DFT results

r2SCAN+rVV10 run on Na2Mn2PaSe6 [C2/m] finished: Mn magnetic moment = 4.15 Bohr magnetons, Pa magnetic moment = 0.24 Bohr magnetons
r2SCAN+U run on BaLaFeO4 [I4mm] finished: convex hull distance ΔE_hull = 33 meV/atom, density = 6.50 g/cm³
DFT (r2SCAN) run on Ti2MnFePt2Ga2 [P-4m2] finished: Ti magnetic moment = 0.14 Bohr magnetons, Mn magnetic moment = 3.65 Bohr magnetons, Fe magnetic moment = -2.36 Bohr magnetons
DFT (r2SCAN) run on HfMoC2 [R3m] finished: real relative permittivity (n² − k²) at 633 nm = 31, imaginary part of the dielectric constant at a wavelength of 633 nm = 20
DFT (r2SCAN) run on Ag3Zn7Al2 [P2/m] finished: computed band-gap energy = 0.0 eV
r2SCAN+rVV10 run on BaAcAlTe4 [P21/m] finished: average Bader charge of Ba = 1.46 e, average Bader charge of Al = 2.02 e, average Bader charge of Ac = 1.93 e, average Bader charge of Te = -1.35 e
DFT (r2SCAN) run on AgGa5Bi [P4/mmm] finished: principal component of the electric field gradient at the silver site = -1.13 ×10²¹ V/m², η of the EFG at Ag = 0.00, principal component of the electric field gradient at the bismuth site = 20.1 ×10²¹ V/m², η of the EFG at Bi = 0.00, magnitude of e²qQ/h at the Bi site = 206 MHz, highest Bi NQR frequency = 34.3 MHz
r2SCAN+rVV10 run on C7H17EuO11 [P-1] finished: nearest-neighbour H–O distance = 0.98 Å, nearest-neighbour H–C distance = 1.09 Å, nearest-neighbour C–O distance = 1.25 Å, nearest-neighbour Eu–O distance = 2.32 Å
r2SCAN+rVV10 run on CsNa2I3 [Immm] finished: average volume per atom = 42 Å³ per atom
DFT (r2SCAN) run on Sc5Rh2Pt [I4/mcm] finished: interband ε_2 at 0.5 eV = 65, interband ε_2 at 0.75 eV = 53, interband ε_2 at 1 eV = 44, interband ε_2 at 1.25 eV = 28, interband ε_2 at 1.5 eV = 24, interband ε_2 at 2 eV = 19
DFT (r2SCAN) run on ScMgZn [P63/mmc] finished: N(E_F) = 0.57 per eV per atom
hybrid DFT (HSE06) run on EuCrO3 [Pnma] finished: computed E_g^dir = 1.76 eV
r2SCAN+SOC run on In3PO4 [P63] finished: spin splitting of the valence band = 5 meV, spin-orbit-induced spin splitting in the conduction band = 2 meV
DFT (r2SCAN) run on Y2PtSe [R-3m] finished: partial DOS of Y 4d states at E_F per eV and Y atom = 0.95, partial DOS of Pt 5d states at E_F per eV and Pt atom = 0.088, partial DOS of Se 4p states at E_F per eV and Se atom = 0.11
r2SCAN+U+rVV10 run on NiSn2F6 [P-3] finished: average volume per atom = 14 Å³ per atom
hybrid DFT (HSE06) run on BiMn2O2(AsO4) [Pnma] finished: size of the largest magnetic moment inside any manganese atomic sphere = 4.19 Bohr magnetons